First-principles data

compound, symmetry, system, method, density of electronic states g(E) within roughly 0.2 eV on either side of the Fermi level [states/eV per atom]
MoCu4, No. 139, "(110)-oriented surface, 3.6 Å film", SG4, 0.383